Compound & System & Functional & Remark & Reaction energy (each species adsorbed separately) [eV] \\
\hline
H loss from adsorbed HCOOH to give COOH* and H* on Ir(111) after preadsorption of 1.9 C5H5 per nm² & 1.61 nm² cell & r2SCAN+rVV10//rev-vdW-DF2 & not checked against measurements; the layer has a lower arrangement that the search missed & -1.03 \\